According to HSE06 hybrid DFT, the germanium–calcium complex (Ge(Al)–Ca(Al)) in α-alumina (charge +2, spin 1, about C1 symmetry, nucleus: O with 4 Al at 1.88 to 2.15 Å and 1 O at 2.13 Å, 7.14 Å from the atom with the most spin) has a ¹⁷O isotropic hyperfine coupling constant of -29.1 MHz, a ¹⁷O dipolar hyperfine coupling T (A∥ = a_iso + 2T) of -39.7 MHz, a ¹⁷O NQCC of -8.30 MHz, a η of 0.39, a spin density integrated over the atom's Voronoi cell of 0.482 electrons and a Ns↑ − Ns↓ in the atom's PAW sphere of 0.011 electrons.
According to r2SCAN on HSE06 geometries, C on O's site next to W on Hf's site in HfZrO4 in Pc (polar orthorhombic phase, Hf and Zr in alternate (001) planes, charge -1, spin 1/2, on the O site with 1 Hf and 2 Zr at a mean 2.11 Å, about C1 symmetry, nucleus: O with 1 W at 2.02 Å, 1 Zr at 2.15 Å and 1 Hf at 2.16 Å, 2.02 Å from the atom with the most spin) (remark: in a test radical the isotropic part was over 25% off the all-electron value) has a ¹⁷O isotropic hyperfine coupling constant of -4.54 MHz and a ¹⁷O dipolar hyperfine coupling T (A∥ = a_iso + 2T) of -4.72 MHz.
According to r2SCAN on HSE06 geometries, substitutional osmium on the hafnium site (Os(Hf)) in monoclinic hafnium oxide in P21/c (charge +3, spin 1/2, about C1 symmetry, nucleus: O with 1 Os at 2.16 Å, 3 Hf at 2.19 to 2.29 Å and 1 O at 2.47 Å, 2.16 Å from the atom with the most spin) (remark: in a test radical the isotropic part was over 25% off the all-electron value) has a ¹⁷O isotropic hyperfine coupling constant of -4.13 MHz and a ¹⁷O dipolar hyperfine coupling T (A∥ = a_iso + 2T) of -3.75 MHz.
At the HSE06 hybrid DFT level, the niobium–lanthanum complex (Nb(Zr)–La(Zr)) in m-zirconia (charge -1, spin 1/2, about C1 symmetry, nucleus: O with 1 Zr at 2.02 Å, 1 Nb at 2.03 Å and 1 La at 2.41 Å, 2.03 Å from the atom with the most spin) shows a ¹⁷O isotropic hyperfine coupling constant of 3.75 MHz, a ¹⁷O dipolar hyperfine coupling T (A∥ = a_iso + 2T) of -4.17 MHz, a ¹⁷O NQCC of -2.00 MHz, a η of 0.85, a spin density integrated over the atom's Voronoi cell of 0.036 electrons and a l = 1 component of the spin population in the atom's PAW sphere of 0.006 electrons.
According to PBEsol on HSE06 geometries, Re on Ga's site in β-Ga2O3 in C2/m (charge +3, spin 1/2, on the Ga site with 6 O at a mean 2.00 Å, about Cs symmetry, nucleus: O with 3 Ga at 1.94 to 2.15 Å and 1 Re at 2.02 Å, 2.02 Å from the atom with the most spin, mean of 2 alike) has a ¹⁷O isotropic hyperfine coupling constant of -0.59 MHz, a ¹⁷O dipolar hyperfine coupling T (A∥ = a_iso + 2T) of -5.85 MHz, a ¹⁷O NQCC of -2.25 MHz and a spin density integrated over the atom's Voronoi cell of 0.045 electrons.